Simulation summary

An O atom (neighbours Ga at 1.85 Å (which has 4 O), In at 2.09 Å (4 O), Zn at 2.10 Å (4 O), In at 2.28 Å (6 O); 3.11 Å from the defect) at an O vacancy holding one H (charge 0; as H on metal; the missing O was bonded to 3 In; nearest metals In at 1.8 Å, In at 2.0 Å, In at 2.2 Å, Zn at 3.1 Å and Zn at 3.3 Å) in amorphous InGaZnO4 of low density (4.75 g/cm³) was studied in HSE06 on r2SCAN geometries (remark: not checked against measurements; a learned potential made the glass; it may ionize in a larger cell; this form is never the stable one in HSE06), where its isotropic ¹⁷O hyperfine coupling equals -59.8 MHz, its principal ¹⁷O hyperfine value (smallest in size) equals -50.4 MHz, its principal ¹⁷O hyperfine value (middle in size) equals -50.6 MHz and its principal ¹⁷O hyperfine value (largest in size) equals -78.3 MHz.